MnPt₃Ni₄ (P4/mmm) (+1% biaxial strain in the (001) plane) was studied in DFT (PBEsol) (remark: not the ground state), where its mean atomic volume equals 12.6 Å³ per atom.
Within DFT (r2SCAN), CdAg₃ (Cmcm) is found to have a ΔEf of -0.03 eV/atom.